Calculated properties

crystal & case & method & remark & quadrupole coupling C_Q of ⁶⁷Zn [MHz] \\
\hline
amorphous InGaZnO4 (cooled at 3 K/ps) & Zn atom (bonded to 4 O; 3.88 Å from the defect) at an O vacancy holding one H (charge -1; as H on metal; the missing O was bonded to 1 Ga and 3 Zn; nearest metals Zn at 2.0 Å, Ga at 2.0 Å, In at 2.1 Å, Zn at 2.8 Å and Ga at 2.9 Å) & LAK on r2SCAN geometries & such values missed their lab check; a learned potential made the glass; metals trap two of the electrons, and in HSE06 such forms are almost never as stable as charge +1 & -18.2 \\